DFT results

Q: What does GGA-PBE give for Cd2 Pb3 S3 Se2 (#160) (remark: doubtful)?
A: The mean electron effective mass is 0.20 electron masses.